[PBEsol] substitutional Cl on Ti sites at the (011) twin boundary in C54 TiSi2, solute loading 0.88 atoms nm⁻², a the shortest axis, c the longest (remark: not checked against measurements): segregation energy from the same sort of site in bulk TiSi2 (negative if bound) (most stable site) = -1.24 eV